Simulation summary

At the GGA-PBEsol level, Hf1 N2 U1 [#123] shows a cell volume per atom of 12.6 Å³ per atom.
According to r²SCAN, Li3 P1 Se2 Te2 [#7] has a cell volume per atom of 26.5 Å³ per atom.
According to MEAM (force field), Co4 Cr1 Fe1 [#2] has a cell volume per atom of 11.2 Å³ per atom.
At the BEEF-vdW level, Ag2 Au4 Cd3 [#12] shows a cell volume per atom of 20.1 Å³ per atom.
According to r²SCAN, C2 Ge10 Si1 Sn3 [#8] has a cell volume per atom of 21.5 Å³ per atom.
According to r²SCAN, MgCdHg4S6 [Cm] has a cell volume per atom of 25.4 Å³ per atom.
According to PET-OMat-S (machine-learned potential), Ni1 V1 [#123] has a cell volume per atom of 11.9 Å³ per atom.
According to r²SCAN, Mg6Ga2N [Fm-3m] has a cell volume per atom of 17.5 Å³ per atom.
According to SevenNet-0 (machine-learned potential), Ag1 Cu1 F3 [#62] has a cell volume per atom of 12.8 Å³ per atom.
At the SevenNet-l3i5 (machine-learned potential) level, Ag1 Cu1 P6 Si4 [#8] shows a cell volume per atom of 18.6 Å³ per atom.
According to r²SCAN, CoAuSn4 [P4/mmm] has a cell volume per atom of 22.1 Å³ per atom.
At the r²SCAN level, Ag2 Ba3 Zn4 [#12] shows a cell volume per atom of 28.7 Å³ per atom.
According to HSEsol+SOC, Sc2PSb [C2/m] has a cell volume per atom of 21.1 Å³ per atom.
According to MACE-MPA-0 (machine-learned potential), Cu2 Ir1 Ru3 [#164] has a cell volume per atom of 13.6 Å³ per atom.
At the r²SCAN level, Sc5As4Se [I4/m] shows a cell volume per atom of 20.5 Å³ per atom.
At the PET-OMat-S (machine-learned potential) level, S4 Ti5 [#87] shows a cell volume per atom of 16.6 Å³ per atom.